crystal; symmetry; case; method; remark; result
Ta; Im-3m; +2% biaxial strain in the (001) plane; r2SCAN meta-GGA; -; "density of states within about 0.2 eV of the Fermi energy 1.314 states/eV per atom; average v_F 5.846 10⁵ m/s"
NbW2CN2; P3m1; -; WC; -; density of states within about 0.2 eV of the Fermi energy 0.311 states/eV per atom
monoclinic Al2Cu intermetallic; No. 12; (001) in-plane biaxial strain of -1%; r2SCAN meta-GGA; -; "density of states within about 0.2 eV of the Fermi energy 0.275 states/eV per atom; E(ε) − E(0) 1.644 meV per atom; half-trace of the in-plane stress tensor (compression negative) -1.759 GPa"
NbSiC2; P3m1; -; SCAN; -; "density of states within about 0.2 eV of the Fermi energy 0.570 states/eV per atom; average v_F 3.025 10⁵ m/s"
trigonal lanthanum lutetium titanium oxide LaLu2TiO6; No. 156; -; DFT (PBE); -; "density of states within about 0.2 eV of the Fermi energy 0.200 states/eV per atom; spin polarisation of the electronic states near the Fermi level 99.77 %; largest single-site spin moment (m_max) 0.869 Bohr magnetons"
hexagonal chromium vanadium sulfide CrVS4; No. 187; (0001) in-plane biaxial strain of +1.5%; LDA (VWN); -; "density of states within about 0.2 eV of the Fermi energy 0.519 states/eV per atom; largest single-site spin moment (m_max) 0.000 Bohr magnetons"
trigonal silver hydride Ag2H; No. 164; -; PW91; -; density of states within about 0.2 eV of the Fermi energy 0.133 states/eV per atom
SiSn; Cm; -; DFT (PBEsol); doubtful; density of states within about 0.2 eV of the Fermi energy 0.073 states/eV per atom